Computed values

| Crystal | System | Functional | Remark | Thermochemical threshold at 0 K [eV] |
|---|---|---|---|---|
| gas-phase dissociative ionization e⁻ + ZrF(NMe2)2 → ZrF(NMe2) + NMe2⁺ + 2 e⁻ | - | B2GP-PLYP-D3(BJ)//ωB97X-D3(BJ) | not checked against measurements; a ground state's spin is unsure; the ion is taken intact, though it has a lower isomer | 12.98 |
| gas-phase dissociative ionization e⁻ + ZrCpBr → ZrBr⁺ + Cp + 2 e⁻ | - | CCSD(T)//ωB97X-D3(BJ) | not checked against measurements | 11.69 |
| the gas-phase dissociative electron attachment e⁻ + BCl(NMe2) → B(NMe2) + Cl⁻ | - | PBE0-D3(BJ)//ωB97X-D3(BJ) | not checked against measurements | 0.51 |
| gas-phase dissociative ionization e⁻ + BHEt2 → BEt2⁺ + H + 2 e⁻ | - | ωB97M-V//ωB97X-D3(BJ) | not checked against measurements | 10.19 |
| gas-phase dissociative electron attachment e⁻ + CF3C≡CH → CF2CCH⁻ + F | parent molecule: 3,3,3-trifluoropropyne | B2GP-PLYP-D3(BJ)//ωB97X-D3(BJ) | not checked against measurements | 3.83 |
| the gas-phase dissociative ionization e⁻ + GeH2(CF3) → GeH(CF3)⁺ + H + 2 e⁻ | - | PBE0-D3(BJ)//ωB97X-D3(BJ) | not checked against measurements | 11.61 |
| gas-phase dissociative electron attachment e⁻ + GaMe2(NiPr2) → GaMe(NiPr2)⁻ + CH3 | - | r2SCAN-D4//ωB97X-D3(BJ) | not checked against measurements | 1.83 |
| gas-phase ion-pair formation e⁻ + SiCl(NMe2) → Si(NMe2)⁺ + Cl⁻ + e⁻ | - | CCSD(T)//ωB97X-D3(BJ) | not checked against measurements | 7.35 |
| gas-phase dissociative electron attachment e⁻ + GeHMe2Cl → GeHMe2 + Cl⁻ | - | r2SCAN-D4//ωB97X-D3(BJ) | not checked against measurements | 0.76 |
| the gas-phase ion-pair formation e⁻ + BH3(thf) → BH2(thf)⁺ + H⁻ + e⁻ | thf: tetrahydrofuran | B2GP-PLYP-D3(BJ)//ωB97X-D3(BJ) | not checked against measurements | 8.30 |
| the gas-phase dissociative electron attachment e⁻ + ZrCl2(NH2)2 → ZrCl2(NH2) + NH2⁻ | - | CCSD(T)//ωB97X-D3(BJ) | not checked against measurements | 3.52 |
| the gas-phase dissociative ionization e⁻ + IrI3 → IrI2 + I⁺ + 2 e⁻ | - | CCSD(T)//ωB97X-D3(BJ) | not checked against measurements; includes a large, rough spin-orbit shift; a ground state's spin is unsure | 11.68 |
| the gas-phase dissociative ionization e⁻ + RuO2(OH) → RuO(OH)⁺ + O + 2 e⁻ | - | r2SCAN-D4//ωB97X-D3(BJ) | not checked against measurements | 13.84 |
| the gas-phase ion-pair formation e⁻ + PH2F → PHF⁺ + H⁻ + e⁻ | - | PBE0-D3(BJ)//ωB97X-D3(BJ) | not checked against measurements | 12.12 |
| electron-induced heterolytic cleavage of gas-phase SH into the S cation and the H anion | - | ωB97M-V//ωB97X-D3(BJ) | not checked against measurements | 13.29 |
| polar dissociation of an isolated SiCl2(CO) molecule to SiCl(CO)⁺ and Cl⁻ by electron impact | - | PBE0-D3(BJ)//ωB97X-D3(BJ) | not checked against measurements | 7.83 |
| dissociative attachment of a free electron to TaH2Cl (gas phase, products TaHCl⁻ and H) | - | ωB97M-V//ωB97X-D3(BJ) | not checked against measurements; a ground state's spin is unsure | 1.80 |
| gas-phase dissociative ionization e⁻ + SiCl3(OiPr) → SiCl2(OiPr)⁺ + Cl + 2 e⁻ | - | PBE0-D3(BJ)//ωB97X-D3(BJ) | not checked against measurements | 11.83 |
| dissociative electron ionisation of an isolated NbF5(NH3) molecule into NbF4(NH3)⁺, atomic fluorine and 2 outgoing electrons | - | ωB97M-V//ωB97X-D3(BJ) | not checked against measurements | 12.61 |
| ionizing electron–Mo(PF3)2 collision producing Mo(PF3) + PF3⁺ + 2e in the gas phase | - | ωB97M-V//ωB97X-D3(BJ) | not checked against measurements; a ground state's spin is unsure | 12.88 |
| gas-phase dissociative ionization e⁻ + V(iPr)Cl3 → VCl3 + iPr⁺ + 2 e⁻ | - | r2SCAN-D4//ωB97X-D3(BJ) | not checked against measurements | 9.19 |
| dissociative attachment of a free electron to MoCl4 (gas phase, products MoCl3⁻ and Cl) | - | r2SCAN-D4//ωB97X-D3(BJ) | not checked against measurements | 1.35 |
| gas-phase ion-pair formation e⁻ + InMe3(thf) → InMe2(thf)⁺ + CH3⁻ + e⁻ | thf: tetrahydrofuran | B2GP-PLYP-D3(BJ)//ωB97X-D3(BJ) | not checked against measurements | 7.58 |
| the gas-phase dissociative ionization e⁻ + ZnMeCl → ZnCl⁺ + CH3 + 2 e⁻ | - | PBE0-D3(BJ)//ωB97X-D3(BJ) | not checked against measurements | 12.07 |